Computed values

compound, space group, theory, result
LaPdSi, "P-6m2, no. 187", HISS+SOC, elastic constant C13 72.06 GPa; elastic constant C33 113.3 GPa; elastic constant C44 24.24 GPa; Poisson's ratio (Voigt–Reuss–Hill average) 0.376; longitudinal sound velocity vl (polycrystalline) 4.441 km/s; polycrystalline shear wave velocity 1.979 km/s
YCoH6, "R-3m, no. 166", HSE06, elastic constant C13 38.54 GPa; elastic constant C33 148.5 GPa; elastic constant C44 42.64 GPa; Poisson's ratio (Voigt–Reuss–Hill average) 0.229; longitudinal sound velocity vl (polycrystalline) 6.075 km/s; polycrystalline shear wave velocity 3.603 km/s
La2InGe, "P4/mmm, no. 123", PBEsol, elastic constant C13 42.36 GPa; elastic constant C33 85.19 GPa; elastic constant C44 30.44 GPa; direction-averaged ωp 3.837 eV; Drude plasma frequency for light polarized in the basal plane 3.647 eV; c-axis Drude plasma frequency 4.193 eV
KLiZnO2, "P3m1, no. 156", PBEsol, elastic constant C13 42.67 GPa; elastic constant C33 149.0 GPa; elastic constant C44 43.82 GPa; Poisson's ratio (Voigt–Reuss–Hill average) 0.256; longitudinal sound velocity vl (polycrystalline) 5.974 km/s; polycrystalline shear wave velocity 3.422 km/s
K2GaH5, P4/mmm, PBEsol+D3(BJ), elastic constant C13 13.82 GPa; elastic constant C33 79.34 GPa; elastic constant C44 21.10 GPa; Poisson's ratio (Voigt–Reuss–Hill average) 0.205; longitudinal sound velocity vl (polycrystalline) 4.621 km/s; polycrystalline shear wave velocity 2.816 km/s
Ga5PAs4, I-4, HISS, elastic constant C13 56.89 GPa; elastic constant C33 135.0 GPa; elastic constant C44 69.07 GPa; Poisson's ratio (Voigt–Reuss–Hill average) 0.229; Vickers hardness predicted by an empirical model 8.297 GPa; longitudinal sound velocity vl (polycrystalline) 5.509 km/s
VCuAl2, "P4/mmm, no. 123", PBEsol, elastic constant C13 102.5 GPa; elastic constant C33 220.8 GPa; elastic constant C44 105.8 GPa; direction-averaged ωp 4.098 eV; Drude plasma frequency for light polarized in the basal plane 3.989 eV; c-axis Drude plasma frequency 4.307 eV
NaAsTe2, R3m, PBEsol, elastic constant C13 20.49 GPa; elastic constant C33 56.93 GPa; elastic constant C44 11.39 GPa; Poisson's ratio (Voigt–Reuss–Hill average) 0.298; longitudinal sound velocity vl (polycrystalline) 3.333 km/s; polycrystalline shear wave velocity 1.787 km/s
KIrS2, "R3m, no. 160", PBEsol, elastic constant C13 40.82 GPa; elastic constant C33 97.62 GPa; elastic constant C44 29.38 GPa; Poisson's ratio (Voigt–Reuss–Hill average) 0.277; longitudinal sound velocity vl (polycrystalline) 4.570 km/s; polycrystalline shear wave velocity 2.537 km/s
Ba4N2FI, R-3m, HSE06, elastic constant C13 26.32 GPa; elastic constant C33 72.16 GPa; elastic constant C44 18.75 GPa; Poisson's ratio (Voigt–Reuss–Hill average) 0.297; longitudinal sound velocity vl (polycrystalline) 3.560 km/s; polycrystalline shear wave velocity 1.914 km/s
BaSrZn2O2S2, "P3m1, no. 156", PBEsol, elastic constant C13 45.25 GPa; elastic constant C33 89.08 GPa; elastic constant C44 31.00 GPa; Poisson's ratio (Voigt–Reuss–Hill average) 0.309; longitudinal sound velocity vl (polycrystalline) 4.674 km/s; polycrystalline shear wave velocity 2.459 km/s
CaCu2In, "P4/mmm, no. 123", vdW-DF-cx, elastic constant C13 51.27 GPa; elastic constant C33 86.51 GPa; elastic constant C44 33.40 GPa; Poisson's ratio (Voigt–Reuss–Hill average) 0.302; longitudinal sound velocity vl (polycrystalline) 4.126 km/s; polycrystalline shear wave velocity 2.199 km/s
ScCuMnGe2, "I-4m2, no. 119", PBEsol, elastic constant C13 87.44 GPa; elastic constant C33 200.9 GPa; elastic constant C44 46.06 GPa; largest single-site spin moment (m_max) 2.547 μ_B; Poisson's ratio (Voigt–Reuss–Hill average) 0.321; longitudinal sound velocity vl (polycrystalline) 5.111 km/s
Cd5SSe4, "R3m, no. 160", PBEsol, elastic constant C13 38.17 GPa; elastic constant C33 84.97 GPa; elastic constant C44 13.60 GPa; Poisson's ratio (Voigt–Reuss–Hill average) 0.365; longitudinal sound velocity vl (polycrystalline) 3.681 km/s; polycrystalline shear wave velocity 1.695 km/s
MgZnSe2, "R3m, no. 160", PBEsol, elastic constant C13 36.22 GPa; elastic constant C33 96.76 GPa; elastic constant C44 15.88 GPa; Poisson's ratio (Voigt–Reuss–Hill average) 0.340; longitudinal sound velocity vl (polycrystalline) 4.384 km/s; polycrystalline shear wave velocity 2.157 km/s
Ti2GaC, "R3m, no. 160", HSE06, elastic constant C13 60.74 GPa; elastic constant C33 307.0 GPa; elastic constant C44 105.9 GPa; Poisson's ratio (Voigt–Reuss–Hill average) 0.186; longitudinal sound velocity vl (polycrystalline) 7.621 km/s; polycrystalline shear wave velocity 4.732 km/s
Mg2In3GaO8, "R-3m, no. 166", PBEsol, elastic constant C13 93.47 GPa; elastic constant C33 253.0 GPa; elastic constant C44 57.79 GPa; Poisson's ratio (Voigt–Reuss–Hill average) 0.313; longitudinal sound velocity vl (polycrystalline) 6.334 km/s; polycrystalline shear wave velocity 3.307 km/s
SrLiAs, "P63/mmc, no. 194", HISS, elastic constant C13 21.39 GPa; elastic constant C33 70.81 GPa; elastic constant C44 37.09 GPa; Poisson's ratio (Voigt–Reuss–Hill average) 0.169; longitudinal sound velocity vl (polycrystalline) 4.850 km/s; polycrystalline shear wave velocity 3.060 km/s
CsKRb2Te2, "P-3m1, no. 164", r2SCAN, elastic constant C13 5.72 GPa; elastic constant C33 16.06 GPa; elastic constant C44 8.18 GPa; Poisson's ratio (Voigt–Reuss–Hill average) 0.317; longitudinal sound velocity vl (polycrystalline) 2.352 km/s; polycrystalline shear wave velocity 1.218 km/s
Pt2AgIn, "P4/mmm, no. 123", LDA, elastic constant C13 186.4 GPa; elastic constant C33 260.5 GPa; elastic constant C44 99.08 GPa; Poisson's ratio (Voigt–Reuss–Hill average) 0.348; longitudinal sound velocity vl (polycrystalline) 4.346 km/s; polycrystalline shear wave velocity 2.100 km/s
FrYS2, "P63/mmc, no. 194", PBEsol, elastic constant C13 26.22 GPa; elastic constant C33 92.50 GPa; elastic constant C44 24.89 GPa; Poisson's ratio (Voigt–Reuss–Hill average) 0.257; longitudinal sound velocity vl (polycrystalline) 3.853 km/s; polycrystalline shear wave velocity 2.205 km/s
LaTi2Zn, P4mm, HSE06, elastic constant C13 67.86 GPa; elastic constant C33 115.4 GPa; elastic constant C44 53.05 GPa; Poisson's ratio (Voigt–Reuss–Hill average) 0.263; longitudinal sound velocity vl (polycrystalline) 4.730 km/s; polycrystalline shear wave velocity 2.681 km/s
RbKNaSb, P63mc, BLYP, elastic constant C13 6.34 GPa; elastic constant C33 14.06 GPa; elastic constant C44 6.95 GPa; Poisson's ratio (Voigt–Reuss–Hill average) 0.241; longitudinal sound velocity vl (polycrystalline) 2.804 km/s; polycrystalline shear wave velocity 1.638 km/s
Mg2AgInS4, "I-42m, no. 121", PBEsol, elastic constant C13 52.97 GPa; elastic constant C33 68.93 GPa; elastic constant C44 24.39 GPa; Poisson's ratio (Voigt–Reuss–Hill average) 0.372; longitudinal sound velocity vl (polycrystalline) 4.787 km/s; polycrystalline shear wave velocity 2.160 km/s